Q: What does r2SCAN give for an O atom (bonded to 2 In and 1 Zn; 3.64 Å from the defect) at interstitial H (charge +1; as a hydroxyl; nearest metals In at 2.6 Å, In at 2.7 Å, Zn at 2.9 Å, In at 2.9 Å and In at 3.1 Å) in a-In–Ga–Zn–O with cation ratio In:Ga:Zn = 3:1:1 (remark: not checked against measurements; a learned potential made the glass; without the cell's charged background, about 0.2 eV higher per unit of positive charge; with the core hole its sign may differ)?
A: The initial-state O 1s binding-energy shift (relative to its element's mean in the defect-free film) is -0.07 eV and the initial-state O 1s binding-energy shift (relative to the same atom without the defect) is 0.04 eV.

Task: estimate the r2SCAN result for an O atom (bonded to 3 Ga; 3.16 Å from the defect) at an O vacancy holding one H (charge -1; as H on metal; the missing O was bonded to 2 Ga and 1 Zn; nearest metals Ga at 1.2 Å, Ga at 1.8 Å, Zn at 2.5 Å, Ga at 3.3 Å and Ga at 3.3 Å) in amorphous Ga-Zn oxide (Ga:Zn = 5:1) (remark: not checked against measurements; a learned potential made the glass; metals trap two of the electrons, and in HSE06 such forms are almost never as stable as charge +1; without the cell's charged background, about 0.2 eV higher per unit of positive charge; with the core hole its sign may differ).
Answer: initial-state O 1s binding-energy shift (relative to its element's mean in the defect-free film) -0.55 eV and initial-state O 1s binding-energy shift (relative to the same atom without the defect) -0.20 eV